Task: estimate the PBEsol+D3(BJ) result for a sheet of BiSb3Te6 (+1% biaxial strain in its plane) (remark: doubtful).
Answer: hole conductivity effective mass (directional harmonic mean) 0.428 m₀

Q: What does PET-OMat-S (machine-learned potential) give for Pb6S5Se (space group P-3m1)?
A: The bulk modulus B_0 is 48 GPa.

Task: estimate the PBEsol result for HfZrTi2Si4 (space group Pmmm) (at 20 GPa).
Answer: average DOS within approximately ±0.2 eV of the Fermi level 0.493 states/eV per atom

Task: estimate the PBE result for CoCuGe2 (space group Pmn2_1) (+1% biaxial strain in the (100) plane).
Answer: average DOS within approximately ±0.2 eV of the Fermi level 0.404 states/eV per atom